Computed values

hydrogen-terminated silicon (110) with one Si-H bond per top-layer atom, etch step (*Si)(*SiH)SiI2 → the surface without it + SiI2(g) (SiI2 leaving; once the site has reacted with 1 HI), 1.25 nm² cell
functional: r2SCAN+rVV10
remark: its k-points omit Γ, so the gap may be too wide
highest occupied level of the slab relative to the vacuum level before reaction: -5.56 eV
energy of the lowest unoccupied state of the initial slab, referenced to vacuum: -3.80 eV
E_HOMO of the reacted slab (E_vac = 0, any gas product removed): -5.33 eV

α-cristobalite SiO2(101) with 4.9 single silanols per nm², reaction O-Mg(C5H5)* + N2H4 → O-Mg(NHNH2)* + CpH (co-reactant's ligand exchange; following O-H* + MgCp2 → O-Mg(C5H5)* + CpH; the grafted Mg is bonded to one O and one OH of the surface), 1.63 nm² cell
functional: r2SCAN+rVV10
highest occupied level of the slab relative to the vacuum level before the reaction: -5.92 eV
E_LUMO of the slab vs. vacuum (before the step): -1.74 eV
Δμ⊥ per cell (TS minus unreacted surface, positive toward vacuum): 0.76 e Å
q_Hirshfeld(reacting Mg) at the TS: 0.47 e